Computed values

1. conversion of Ta(NH)I$_4$* + H* to Ta(NH)I$_3$* + HI* on the N termination of ε-TaN(10$\bar{1}$1): rev-vdW-DF2 (remark: a much lower path may exist; a reactant or product has no intact minimum) transition-state Ta–I bond length for the bond being broken 3.73 Å, r(I···H) of the newly forming bond in the transition structure 1.74 Å, TS imaginary mode frequency with a frozen slab (absolute value) 664 cm⁻¹, q$_{Bader}$(ads) at the TS -0.70 e, ΔZPE‡ (forward) -0.09 eV